Ni (space group Fm-3m, No. 225), in shear on (110) along [001], other stresses relaxed
functional: DFT (PBEsol)
μ_tot per 1-atom cell (shear strain γ = 0%): 0.62 μ_B
μ_tot per 1-atom cell (shear strain γ = 1.4%): 0.62 μ_B
μ_tot per 1-atom cell (shear strain γ = 3.5%): 0.62 μ_B
μ_tot per 1-atom cell (shear strain γ = 7%): 0.62 μ_B
μ_tot per 1-atom cell (shear strain γ = 10.5%): 0.62 μ_B
μ_tot per 1-atom cell (shear strain γ = 14%): 0.62 μ_B

Mo (space group Im-3m, No. 229), periodically ordered alloy containing 1 Mn_Mo per 16 Mo lattice sites, neutral Mo15Mn cell of symmetry Pm-3m, in tension along [100], other stresses relaxed
functional: r2SCAN meta-GGA
magnetic moment per 16-atom cell at 12.5% tensile strain: 2.97 μ_B
magnetic moment per 16-atom cell at 13.4% tensile strain: 2.95 μ_B
magnetic moment per 16-atom cell at 15% tensile strain: 2.95 μ_B
magnetic moment per 16-atom cell at 17.5% tensile strain: 3.11 μ_B

Co (space group P63/mmc, No. 194), in tension along [2-1-13], other stresses relaxed
functional: DFT (PBEsol)
remark: past the first instability in PBEsol
magnetic moment per 2-atom cell at 8.8% tensile strain: 3.24 μ_B
magnetic moment per 2-atom cell at 10% tensile strain: 3.25 μ_B
magnetic moment per 2-atom cell at 10.6% tensile strain: 3.25 μ_B
magnetic moment per 2-atom cell at 11.2% tensile strain: 3.26 μ_B
magnetic moment per 2-atom cell at 11.9% tensile strain: 3.26 μ_B
magnetic moment per 2-atom cell at 12.5% tensile strain: 3.26 μ_B